Calculated properties

At the DFT (PBEsol) level, adsorbed O* on the (100) facet of cubic titanium mononitride (TiN) (Fm-3m, #225) (unreconstructed, with the step along [010], on the vicinal (501) surface with terraces 10.5 Å wide, one O per 8.4 Å of step, with O at the step, bonded to 1 Ti of the step's foot and 1 Ti of the step's edge) (remark: not checked against measurements) shows an energy relative to its best terrace site of -1.48 eV. According to HSE06 hybrid DFT, a Si dangling bond (backed by two Si and one Ge, a centre of the Pb family) near the interface of SiO<sub>2</sub> on Si<sub>0.5</sub>Ge<sub>0.5</sub>(001) with the in-plane lattice parameter of the Si<sub>0.5</sub>Ge<sub>0.5</sub> fixed to that of Si (0.9 Å into the Si0.5Ge0.5 from interface 1, total charge 0, reaction: Si• + NH3 → Si-NH2 + H) (remark: one path at one site in one model; the bonds that change differ from those named; the released atom ends up bonded, not free; may include a change elsewhere in the stack; not checked against measurements) has an energy of the transition state relative to the neutral dangling bond alone and NH3 in the gas of 0.82 eV. According to r2SCAN meta-GGA, an additional C atom in a-Al<sub>60</sub>Ti<sub>40</sub> (in one cell, at the highest saddle of the easiest endless path, with nearby atoms Ti 1.97, Ti 1.97, Ti 2.00, Al 2.07 Å away, without zero-point energy) (remark: not checked against measurements; for H in metallic glasses such barriers are mostly above the measured ones; a learned potential made the glass) has an activation energy of permeation (per atom, from diamond) of 0.88 eV and an activation energy of diffusion of 2.21 eV. At the PBEsol on HSE06 geometries level, substitutional zirconium on the aluminum site paired with a vacant nitrogen site (Zr<sub>Al</sub>–Va<sub>N</sub>) in wurtzite aluminum nitride (charge +1, spin 1/2, about Cs symmetry, nucleus: Al with 3 N at 1.86 to 1.90 Å, 2.91 Å from the atom with the most spin) shows a quadrupole coupling eQVzz/h of ²⁷Al of 11.1 MHz and a net spin on the atom (in its Voronoi cell) of 0.138 electrons. At the transition-state theory on HSE06-D3(BJ)//r2SCAN+rVV10 level, the reaction Ga(CH3)3(g) → Ga(CH3)2* + CH3* (dissociative adsorption; Ga(CH3)2 goes to the N atom and CH3 to the B atom) at two bonded surface atoms (bare B and bare N) on clean GaN(10-10) surface (1.32 nm² cell) (remark: r2SCAN+rVV10 missed its lab check on barriers) shows a log10 of the rate of crossing the barrier in s⁻¹ (from the gas at 1 Torr, per free site, 700 °C) of 2.1, a log10 of the rate of crossing the barrier in s⁻¹ (from the gas at 1 Torr, per free site, 900 °C) of 1.6, a log10 of the rate of crossing the barrier in s⁻¹ (from the gas at 1 Torr, per free site, 1100 °C) of 1.3, a log10 of the rate constant of crossing the barrier in s⁻¹ (from the adsorbed state, 700 °C) of 8.0, a log10 of the rate constant of crossing the barrier in s⁻¹ (from the adsorbed state, 900 °C) of 8.8 and a log10 of the rate constant of crossing the barrier in s⁻¹ (from the adsorbed state, 1100 °C) of 9.3. According to transition-state theory on RPBE with PBEsol's prefactor, a single Mg adatom on Rh(110) (remark: the same calculation in r2SCAN+rVV10 missed its lab check on barriers) has a rate per path of hopping in the easiest direction (25 °C) of 3.5e+08 s⁻¹, a rate per path of hopping in the easiest direction (100 °C) of 2.1e+09 s⁻¹, a rate per path of hopping in the easiest direction (250 °C) of 1.7e+10 s⁻¹ and a rate per path of hopping in the easiest direction (400 °C) of 5.1e+10 s⁻¹. At the PBEsol on HSE06 geometries level, substitutional tungsten on the hafnium site paired with interstitial oxygen (W<sub>Hf</sub>–O<sub>i</sub>) in monoclinic hafnia (P2<sub>1</sub>/c, #14) (charge +1, spin 1/2, about C1 symmetry, nucleus: Hf with 7 O at 2.05 to 2.27 Å, 3.05 Å from the atom with the most spin) (remark: this charge is never the stable one; the isotropic part lacks core polarization) shows an isotropic ¹⁷⁷Hf hyperfine coupling a of -8.85 MHz and an axial ¹⁷⁷Hf hyperfine coupling b (A∥ = a + 2b) of -0.29 MHz. According to HISS, a normal Si–O bond near the interface of SiO<sub>2</sub> with the polar faces of Al<sub>0.25</sub>Ga<sub>0.75</sub>N (1.6 Å into the amorphous SiO2 from interface 1, the metal face, (0001), of Al0.25Ga0.75N against SiO2, total charge 0, reaction: Si-O + H2O → Si-OH + H-O) (remark: one path at one site in one model; the molecule starts bonded to another atom; may include a change elsewhere in the stack; not checked against measurements) has an energy of the initial state relative to the neutral site alone and H2O in the gas of -1.46 eV. According to DD-PBE0 on HSE06 geometries, Mn on Ga's site next to P on N's site in wurtzite GaN (P63mc) (charge +1, spin 3/2, about Cs symmetry, nucleus: Ga with 4 N at 1.93 to 1.95 Å, 3.29 Å from the atom with the most spin, mean of 2 alike) (remark: the isotropic part lacks core polarization) has an isotropic ⁶⁹Ga hyperfine coupling a of 21.9 MHz and an axial ⁶⁹Ga hyperfine coupling b (A∥ = a + 2b) of 1.66 MHz. At the LAK on r2SCAN geometries level, an O atom (bonded to 4 In at 2.12 to 2.40 Å) in a-InZnO (In:Zn = 2:1) (defect-free, quenched sample 4) (remark: such values missed their lab check; a learned potential made the glass; the sign means little, as η is near 1) shows a quadrupole coupling C_Q of ¹⁷O of 2.23 MHz. According to r2SCAN-D4//ωB97X-D3(BJ), the reactant complex of the gas-phase protolysis Co(Me-amd)2 + HCOOH → Co(Me-amd)(HCOO) + HMe-amd (quartet; HMe-amd: N,N'-dimethylacetamidine, Me-amd: N,N'-dimethylacetamidinate) (remark: not checked against measurements) has an enthalpy at 298 K relative to the separated reactants of -49.9 kJ/mol. According to rev-vdW-DF2, NiCp(NO) adsorbed on Ni/Si-terminated NiSi(111) precovered with 5.2 CH3 per nm² (1.16 nm² cell) (remark: this method missed its lab check on clean surfaces; the layer rearranges into a higher form than its reference, and a lower one may exist; an adsorbed state may be short-lived) has an adsorption energy (negative if bound) of -0.83 eV and a change in adsorption energy from the clean surface (positive if weaker) of 1.94 eV. At the level of a mean-field microkinetic model on r2SCAN+rVV10//rev-vdW-DF2 (worse than guessing on published processes), thermal ALD of HfSi on Si-terminated HfSi(210) (axes b < c < a) from HfBr4, then SiH4 (doses: 10 Pa for 2 s then 100 Pa for 10 s, with 5 s purges) (remark: this model missed its lab check; some by-products' volatility is assumed; no growth of HfSi; that may be false, as this functional puts deposition too far uphill) shows a net Hf growth per cycle (100 °C) of 0.00 atoms/nm², a net Si growth per cycle (100 °C) of 0.00 atoms/nm², a net Hf growth per cycle (200 °C) of 0.00 atoms/nm², a net Si growth per cycle (200 °C) of 0.00 atoms/nm², a net Hf growth per cycle (300 °C) of 0.00 atoms/nm² and a net Si growth per cycle (300 °C) of 0.00 atoms/nm². At the LAK with a full core hole on r2SCAN geometries level, an O atom (neighbours Ga at 1.85 Å (which has 4 O), Ga at 1.86 Å (4 O), Zn at 2.01 Å (4 O)) in amorphous InGaZnO_x (In/Ga/Zn molar ratio 2/3/1) (defect-free, quenched sample 5, 1 eV broadening, energy scale calibrated to ZnO's measured peak) (remark: not checked against measurements; a learned potential made the glass) shows a peak cross-section of the O K-edge absorption (1st of 2 peaks) of 1.00 Mb and a peak cross-section of the O K-edge absorption (2nd of 2 peaks) of 0.98 Mb. According to harmonic transition-state theory on optB88-vdW//rev-vdW-DF2, cyclo[CH(SiI<sub>3</sub>)CHCHCHCH]* → (Cp)* + SiI<sub>3</sub>* on the Mo/Si-terminated tetragonal MoSi<sub>2</sub>(110) surface (remark: the same calculation in rev-vdW-DF2 missed its lab check on barriers; the path may rise further; only an estimate, as no saddle converged) has a log10 of the forward rate constant in s⁻¹ (200 °C) of 8.3, a log10 of the forward rate constant in s⁻¹ (300 °C) of 8.9, a log10 of the forward rate constant in s⁻¹ (400 °C) of 9.2, a log10 of the backward rate constant in s⁻¹ (300 °C, per site at unit coverages) of 3.6 and a log10 of the reaction probability per collision from the gas (300 °C) of 0.0. At the HSE06 ΔSCF on r2SCAN+rVV10 geometries level, an O atom (in a molecule with no bond to the surface; bonded to H and C; donating an H bond to O) of intact adsorbed hexafluoroacetylacetone (enol) on a-Si<sub>3</sub>N<sub>4</sub> with 4.3 NH<sub>2</sub> sites and 4.3 NH sites per nm² of surface (coverage 0.86 per nm²) (remark: its lab check passed, but had no case like this; one small patch, and a learned potential made the glass; the surface is metastable, as it has a lower form; at best metastable, as a reacted form is lower; less sure, as electrons probably drifted into a level that the hole pulls down; a charge-transfer final state, so the main line may lie higher) shows a core-level O 1s binding energy (from the vacuum level of the adsorbate-free surface, calibrated to one measured line) of 538.41 eV.